Simulation summary

PBEsol ΔSCF on r2SCAN+rVV10 geometries predicts that a C atom (bonded to 3 H and C; one of 2 alike) of intact adsorbed acetylacetone (enol) on clean (100) surface of copper (adsorbed at a surface density of 0.99 × 10¹⁴ per cm²) (remark: not checked against measurements) has a core-level C 1s binding-energy shift (relative to C bonded to 3 H and C in gaseous Hacac, a mean over 2 such atoms, after adding the adsorbate-free surface's work function) of -1.74 eV.

PBEsol ΔSCF on r2SCAN+rVV10 geometries gives a C atom (in C5H3F6O2; bonded to 3 F and C; one of 2 alike) of reacted hexafluoroacetylacetone (enol) (turned into C5H3F6O2 (with H from the slab, on Si)) on H-capped Si(110) with H bonded 1:1 to the top-layer Si atoms (adsorbed at a surface density of 0.80 × 10¹⁴ per cm²) (remark: not checked against measurements; other products may be lower) a carbon 1s core-level shift relative to C bonded to 3 F and C in hexafluoroacetylacetone vapour, averaged over 2 such atoms of -1.95 eV.

PBEsol ΔSCF on r2SCAN+rVV10 geometries predicts that a C atom (bonded to H and 2 C, and to 2 Ta of the surface; C-C 1.50 Å, C-surface Ta 2.37 to 2.45 Å) of intact adsorbed pyridine on bare Ta(110) (coverage 0.81 per nm²) (remark: not checked against measurements) has a core-level C 1s binding-energy shift (relative to C bonded to H and 2 C in gaseous pyridine, 1.39 and 1.39 Å from its heavy neighbours, after adding the adsorbate-free surface's work function) of -1.59 eV.

r2SCAN ΔSCF on r2SCAN+rVV10 geometries gives a C atom (bonded to H and 2 O, and to O of the surface) of intact adsorbed HCOOH on bare wurtzite ZnO(10-10) (coverage 0.75 per nm²) (remark: not checked against measurements; at best metastable, as a reacted form is lower) a C 1s XPS chemical shift with respect to C bound to H and 2 O in gas-phase HCOOH of -1.80 eV, a C 1s initial-state CLS relative to the C bonded to H and 2 O in the free HCOOH molecule of 0.54 eV and a core-hole screening (final-state) term of the C 1s shift relative to C bonded to H and 2 O in gaseous HCOOH of -2.34 eV.

PBEsol ΔSCF on r2SCAN+rVV10 geometries gives a C atom (bonded to N and 3 C) of intact adsorbed Ta(NtBu)(NMe2)3 on hydroxyl-terminated α-Al2O3(0001) at a bridging OH coverage of 15.3 nm⁻² (adsorbed at a surface density of 0.73 × 10¹⁴ per cm²) (remark: not checked against measurements) a core-level C 1s binding-energy shift (relative to C bonded to N and 3 C in gaseous Ta(NtBu)(NMe2)3) of -0.98 eV.

r2SCAN ΔSCF on r2SCAN+rVV10 geometries predicts that a C atom (in CH3AlCl; bonded to 3 H and Al) of reacted AlMe2Cl (split into CH3AlCl (on Ge and Si) and CH3 (on Si)) on clean p(2×2)-reconstructed Si0.5Ge0.5(100) surface with asymmetric dimers (adsorbed at a surface density of 0.82 × 10¹⁴ per cm²) (remark: not checked against measurements; one random arrangement of the alloy; other products may be lower) has a chemical shift of the carbon 1s binding energy relative to carbon bound to 3 H and Al in vapour-phase dimethylaluminium chloride of -1.03 eV, an initial-state contribution to the C 1s core-level shift relative to C bonded to 3 H and Al in gaseous AlMe2Cl of 0.96 eV and a C 1s core-level shift, final-state (screening) term, referenced to C bound to 3 H and Al in gaseous Al(CH3)2Cl of -1.99 eV.

r2SCAN ΔSCF on r2SCAN+rVV10 geometries gives a C atom (in C12H21O5Ti; bonded to O and 3 C; one of 2 alike) of the adsorbed product of the step O-Ti(C5Me5)(OMe)2* + O3 → O-Ti(OMe)2(C5Me5O3)* (earlier: Ti(C5Me5)(OMe)3 binds at O-H and loses OMe as MeOH) on SiO2(101) (α-cristobalite, single SiOH: 4.9 nm⁻²) (adsorbed at a surface density of 0.61 × 10¹⁴ per cm²) (remark: not checked against measurements; the product may have lower forms) a core-level C 1s binding-energy shift (relative to C bonded to 3 C and Ti in gaseous Ti(C5Me5)(OMe)3) of 2.34 eV, an initial-state part of the C 1s shift (relative to C bonded to 3 C and Ti in gaseous Ti(C5Me5)(OMe)3) of 2.52 eV and a final-state (screening) part of the C 1s shift (relative to C bonded to 3 C and Ti in gaseous Ti(C5Me5)(OMe)3) of -0.18 eV.

r2SCAN ΔSCF on r2SCAN+rVV10 geometries predicts that a C atom (bonded to 3 H and N; one of 8 alike) of intact adsorbed Zr(NMe2)4 on Ru(0001), with a quarter layer of O in hcp hollows (2×2) (coverage 0.99 per nm²) (remark: not checked against measurements) has a core-level C 1s binding-energy shift (relative to C bonded to 3 H and N in gaseous Zr(NMe2)4, a mean over 8 such atoms, after adding the adsorbate-free surface's work function) of -1.06 eV, an initial-state part of the C 1s shift (relative to C bonded to 3 H and N in gaseous Zr(NMe2)4, a mean over 8 such atoms, after adding the adsorbate-free surface's work function) of 1.11 eV and a final-state (screening) part of the C 1s shift (relative to C bonded to 3 H and N in gaseous Zr(NMe2)4, a mean over 8 such atoms, after adding the adsorbate-free surface's work function) of -2.17 eV.

HSE06 ΔSCF on r2SCAN+rVV10 geometries gives a C atom (in C2H6Ga; bonded to 3 H and Ga; one of 2 alike) of the adsorbed product of the step O-H* + GaMe3 → O-GaMe2* + CH4 on (-111)-oriented monoclinic HfO2 with a hydroxylated surface holding 2.3 terminal OH, 2.3 bridged OH and 2.3 H2O per square nanometre (adsorbed at a surface density of 0.76 × 10¹⁴ per cm²) (remark: not checked against measurements; the product may have lower forms) a C 1s XPS chemical shift vs. gas-phase Ga(CH3)3 (C bonded to 3 H and Ga) of -0.93 eV.

PBEsol ΔSCF on r2SCAN geometries predicts that antisite Si on the C sublattice complexed with antisite Si on the C sublattice in 4H-SiC (4H polytype, charge 0, on the C site with 4 Si at 1.89 Å and the C site with 4 Si at 1.88 to 1.90 Å, atom: C with 4 Si at 1.86 to 1.89 Å, 5.4 Å from the defect) (remark: such values missed their lab check) has a C 1s core-level shift relative to the same site in the perfect crystal of -0.13 eV and a C 1s XPS chemical shift vs. the mean of all carbon sites in the defect-free crystal of -0.10 eV.

RPBE ΔSCF on r2SCAN+rVV10 geometries predicts that a C atom (bonded to 3 H and Al; one of 2 alike) of intact adsorbed AlHMe2 on clean (010) face of orthorhombic NiSi (Pnma, shortest axis b) (adsorbed at a surface density of 0.89 × 10¹⁴ per cm²) (remark: not checked against measurements; the thin slab distorts; the surface is metastable, as it has a lower form; partly dissociated, with a bond stretched by over 18%; at best metastable, as a reacted form is lower) has a core-level C 1s binding-energy shift (relative to C bonded to 3 H and Al in gaseous AlHMe2, after adding the adsorbate-free surface's work function) of -1.83 eV.

r2SCAN ΔSCF on r2SCAN+rVV10 geometries predicts that a C atom (bonded to H and 2 C; one of 5 alike) of intact adsorbed aniline on p(2×2) asymmetric-dimer reconstruction of clean Ge(100) (adsorbed at a surface density of 0.78 × 10¹⁴ per cm²) (remark: not checked against measurements; less sure, as electrons probably drifted into a level that the hole pulls down) has a ΔE_B C 1s vs. gas-phase aniline C bonded to H and 2 C, mean over 5 such atoms of 0.04 eV and a final-state (screening) part of the C 1s shift (relative to C bonded to H and 2 C in gaseous aniline, a mean over 5 such atoms) of -1.66 eV.

RPBE ΔSCF on r2SCAN+rVV10 geometries gives a C atom (bonded to 3 H and O; one of 4 alike) of intact adsorbed Ti(OMe)4 on clean (111) surface of rhodium (adsorbed at a surface density of 1.01 × 10¹⁴ per cm²) (remark: not checked against measurements) a core-level C 1s binding-energy shift (relative to C bonded to 3 H and O in gaseous Ti(OMe)4, after adding the adsorbate-free surface's work function) of -1.43 eV.

r2SCAN ΔSCF on r2SCAN+rVV10 geometries predicts that a C atom (in C8H8O2Ru; bonded to H, 2 C and Ru; C-C 1.43 to 1.51 Å, C-Ru 2.23 Å; one of 2 alike) of the adsorbed product of the step Ru(chd)(CO)3 → Ru(chd)(CO)2* + CO (chd = 1,3-cyclohexadiene) on NH2/NH-terminated β-Si3N4(0001) with 6.0 NH2 nm⁻² and 6.0 NH nm⁻² (adsorbed at a surface density of 0.67 × 10¹⁴ per cm²) (remark: not checked against measurements; the product may have lower forms) has a core-level C 1s binding-energy shift (relative to C bonded to H, 2 C and Ru in gaseous Ru(chd)(CO)3, C-C 1.43 to 1.51 Å, C-Ru 2.22 Å) of -2.16 eV, an initial-state part of the C 1s shift (relative to C bonded to H, 2 C and Ru in gaseous Ru(chd)(CO)3, C-C 1.43 to 1.51 Å, C-Ru 2.22 Å) of -1.33 eV and a final-state (screening) part of the C 1s shift (relative to C bonded to H, 2 C and Ru in gaseous Ru(chd)(CO)3, C-C 1.43 to 1.51 Å, C-Ru 2.22 Å) of -0.83 eV.

PBEsol ΔSCF on r2SCAN+rVV10 geometries predicts that a C atom (bonded to 2 H, N and C; one of 6 alike) of intact adsorbed Ta(NtBu)(NEt2)3 on bare Ir(111) (coverage 0.63 per nm²) (remark: not checked against measurements) has a core-level C 1s binding-energy shift (relative to C bonded to 2 H, N and C in gaseous Ta(NtBu)(NEt2)3, a mean over 6 such atoms, after adding the adsorbate-free surface's work function) of -0.33 eV.

PBEsol ΔSCF on HSE06 geometries gives a C atom (bonded to 1 H at 1.09 Å and 3 Si at 1.99 to 2.02 Å; 2.9 Å from the defect's centre; 0.9 Å into the amorphous SiO2 from the interface at the Si face (0001) of 4H-SiC) at interstitial H (charge -1; 0.7 Å into the amorphous SiO2 from the interface at the Si face (0001) of 4H-SiC) in a stack of nitrided SiO2 film on the polar 4H-SiC surfaces (remark: atoms' shifts narrowly missed their lab check; one small model of the interface; includes this model's interface dipole) a C 1s XPS peak shift toward higher binding energy relative to the mean line inside defect-free 4H-SiC of -0.70 eV, a ΔE_init(C 1s) relative to the mean binding energy inside defect-free 4H-SiC of -0.69 eV and a C 1s CLS, final-state part (ref. mean line inside defect-free 4H-SiC) of -0.01 eV.

HSE06 ΔSCF on r2SCAN+rVV10 geometries gives a C atom (in C2H6Al; bonded to 3 H and Al; C-Al 1.98 Å) of the adsorbed product of the step AlMe3 → AlMe2* + Me* on bare InP(110) (coverage 0.68 per nm²) (remark: not checked against measurements; the product may have lower forms) a ΔBE(C 1s) vs. C bonded to 3 H and Al in AlMe3(g) of -0.94 eV.

RPBE ΔSCF on r2SCAN+rVV10 geometries gives a C atom (in C5H5Co; bonded to H, 2 C and Co; one of 5 alike) of the adsorbed product of the step Co(C5H5)(CO)* → Co(C5H5)* + CO* (earlier: CoCp(CO)2 dissociates at its bond to CO) on clean (110) surface of tungsten (adsorbed at a surface density of 0.88 × 10¹⁴ per cm²) (remark: not checked against measurements; the product may have lower forms) a core-level C 1s binding-energy shift (relative to C bonded to H, 2 C and Co in gaseous CoCp(CO)2, after adding the adsorbate-free surface's work function) of -1.90 eV.

r2SCAN ΔSCF on r2SCAN+rVV10 geometries predicts that a C atom (in C4H13N2OZr; bonded to 3 H and N; one of 4 alike) of the adsorbed product of the step O-Zr(NMe2)3* + H2O → O-Zr(NMe2)2(OH)* + HNMe2 (earlier: Zr(NMe2)4 binds at O-H and loses NMe2 as HNMe2) on (0001) face of hexagonal-phase La2O3 after hydroxylation, with OH at an areal density of 10.0 nm⁻² (adsorbed at a surface density of 0.83 × 10¹⁴ per cm²) (remark: not checked against measurements; one of several forms of this termination; the surface is metastable, as it has a lower form; the product may have lower forms; a little less sure, as it converged slowly) has a shift in C 1s binding energy from C bonded to 3 H and N in gas-phase Zr(NMe2)4 (mean over 8 atoms) of -1.72 eV and a final-state (screening) part of the C 1s shift relative to C bonded to 3 H and N in gaseous Zr(NMe2)4, a mean over 8 such atoms of -0.71 eV.

r2SCAN ΔSCF on r2SCAN+rVV10 geometries predicts that a C atom (bonded to 3 H and C) of intact adsorbed Si(nPr)(OMe)3 on (001)-oriented anatase TiO2 after surface hydroxylation (4.7 × 10¹⁴ terminal OH groups/cm²) (adsorbed at a surface density of 0.78 × 10¹⁴ per cm²) (remark: not checked against measurements; the real surface's full reconstruction is left out) has a core-level C 1s binding-energy shift (relative to C bonded to 3 H and C in gaseous Si(nPr)(OMe)3) of -0.24 eV, an initial-state part of the C 1s shift (relative to C bonded to 3 H and C in gaseous Si(nPr)(OMe)3) of 0.66 eV and a final-state (screening) part of the C 1s shift (relative to C bonded to 3 H and C in gaseous Si(nPr)(OMe)3) of -0.90 eV.

PBEsol ΔSCF on r2SCAN+rVV10 geometries gives a C atom (bonded to H and 2 C; 3.0 Å above the adsorbate-free surface's top heavy atom) of adsorbed Pt(MeCp)Me3 (with a ligand detached from its metal) on clean AlN(10-10) slab (adsorbed at a surface density of 1.08 × 10¹⁴ per cm²) (remark: not checked against measurements; partly dissociated, with a bond stretched by over 18%) a core-level C 1s binding-energy shift (relative to C bonded to H, 2 C and Pt in gaseous Pt(MeCp)Me3, 1.41, 1.43 and 2.33 Å from its heavy neighbours) of -1.12 eV.

r2SCAN ΔSCF on r2SCAN+rVV10 geometries gives a C atom (in C9H15Pt; bonded to H, 2 C and Pt; one of 3 alike) of the adsorbed product of the step Pt(MeCp)Me3 → C9H15Pt* + H* (Pt(MeCp)Me3 dissociates at a C-H bond of the ring's methyl) on (2×2) phase of fcc-site O on Pt(111) at 1/4 ML coverage (adsorbed at a surface density of 0.94 × 10¹⁴ per cm²) (remark: not checked against measurements; the program warned about the relaxation's electronic state; the product may have lower forms) a core-level C 1s binding-energy shift (relative to C bonded to H, 2 C and Pt in gaseous Pt(MeCp)Me3, C-C 1.43 Å, C-Pt 2.33 Å, after adding the adsorbate-free surface's work function) of 0.15 eV, an initial-state part of the C 1s shift (relative to C bonded to H, 2 C and Pt in gaseous Pt(MeCp)Me3, C-C 1.43 Å, C-Pt 2.33 Å, after adding the adsorbate-free surface's work function) of 2.15 eV and a final-state (screening) part of the C 1s shift (relative to C bonded to H, 2 C and Pt in gaseous Pt(MeCp)Me3, C-C 1.43 Å, C-Pt 2.33 Å, after adding the adsorbate-free surface's work function) of -2.00 eV.

HSE06 ΔSCF on r2SCAN geometries gives a C-on-O substitution complexed with a W-on-Hf substitution in ordered Hf0.5Zr0.5O2 (Pc) (polar orthorhombic phase, Hf and Zr in alternate (001) planes, charge 0, on the O site with 2 Hf at 2.04 to 2.13 Å and 1 Zr at 2.17 Å, atom: C with 1 W at 1.78 Å, 1 Hf at 2.28 Å and 1 Zr at 2.31 Å, part of the defect) (remark: such values missed their lab check) a C 1s binding energy minus that of carbon substituting for oxygen in charge state -2 of 2.02 eV.

RPBE ΔSCF on r2SCAN+rVV10 geometries gives a C atom (in C4H10AlO; bonded to 3 H and Al) of the adsorbed product of the step AlMe2(OiPr) → AlMe(OiPr)* + Me* on bare TiN(100) (coverage 0.86 per nm²) (remark: not checked against measurements; the program warned about the relaxation's electronic state; the product may have lower forms; the hole is probably overscreened in this small cell) a C 1s core-level shift vs. C bonded to 3 H and Al in gaseous AlMe2(OiPr) (adsorbate-free surface work function added) of -2.21 eV.

HSE06 ΔSCF gives a C atom (bonded to 1 F at 1.48 Å and 3 Si at 1.88 to 1.90 Å; bonded to the added F; 1.1 Å into the 4H-SiC from the interface at the C face (000-1) of 4H-SiC) at a C dangling bond (backed by three Si) with added F (charge 0; 0.4 Å into the 4H-SiC from the interface at the C face (000-1) of 4H-SiC) in a stack of Al2O3 on 4H-SiC(0001) (remark: atoms' shifts narrowly missed their lab check; one small model of the interface; includes a wider rearrangement of the stack) a C 1s XPS peak shift toward higher binding energy relative to the mean line inside defect-free 4H-SiC of 2.48 eV.

PBEsol ΔSCF on r2SCAN+rVV10 geometries gives a C atom (bonded to 3 H and C) of intact adsorbed acetic acid on clean Cu2O(111) slab (adsorbed at a surface density of 0.81 × 10¹⁴ per cm²) (remark: not checked against measurements; another termination may be more stable; the surface is metastable, as it has a lower form; includes a rearrangement of the slab; less sure, as electrons probably drifted into a level that the hole pulls down) a C 1s BE shift (reference: C attached to C and 3 H in AcOH vapor) of -0.48 eV.

HSE06 ΔSCF on r2SCAN+rVV10 geometries gives a C atom (bonded to 3 H and C; C-C 1.51 Å) of intact adsorbed iPrOH on clean In2O3(111) (bixbyite, space group Ia-3) (adsorbed at a surface density of 0.56 × 10¹⁴ per cm²) (remark: not checked against measurements) a core-level C 1s binding-energy shift (relative to C bonded to 3 H and C in gaseous iPrOH) of -0.11 eV.

PBEsol ΔSCF on r2SCAN+rVV10 geometries gives a C atom (bonded to 3 H and C) of intact adsorbed BuPO3H2 on clean (110) surface of molybdenum (adsorbed at a surface density of 0.65 × 10¹⁴ per cm²) (remark: not checked against measurements) a core-level C 1s binding-energy shift (relative to C bonded to 3 H and C in gaseous BuPO3H2, after adding the adsorbate-free surface's work function) of -1.26 eV.

r2SCAN ΔSCF on r2SCAN+rVV10 geometries predicts that a C atom (bonded to 2 H, O and C) of intact adsorbed SiMe3(OEt) on hydroxylated monoclinic ZrO2(-111), with 4.5 bridging OH per nm² (coverage 0.75 per nm²) (remark: not checked against measurements; a bond of the surface opens) has a core-level C 1s binding-energy shift (relative to C bonded to 2 H, O and C in gaseous SiMe3(OEt)) of -0.22 eV, an initial-state part of the C 1s shift (relative to C bonded to 2 H, O and C in gaseous SiMe3(OEt)) of 0.97 eV and a final-state (screening) part of the C 1s shift (relative to C bonded to 2 H, O and C in gaseous SiMe3(OEt)) of -1.19 eV.